{"compound": "B2 SrCd", "system": "Ba on the Sr site, 1/16 substitution", "method": "optB88-vdW", "electronic density of states near the Fermi level (within about 0.4 eV) [states/eV per atom]": 0.733}
{"compound": "Pt4S3Se5", "space_group": "P3m1", "system": "neutral Pt vacancy defect (site 2 of 4), 36-atom host supercell", "method": "PBE+D3(BJ)", "remark": "doubtful: the average over energy may be far from the value at the Fermi level itself, and can even change the other way", "electronic density of states near the Fermi level (within about 0.4 eV) [states/eV per atom]": 0.317}
{"compound": "PtPdSi2", "space_group": "Pmc21", "system": "(0 1 0) facet, slab thickness = 18.2 Å", "method": "PBE", "surface formation energy [J m⁻²]": 1.87}
{"compound": "Ag2NiSn", "space_group": "Pmn21", "method": "r²SCAN", "electronic density of states near the Fermi level (within about 0.2 eV) [states/eV per atom]": 0.435}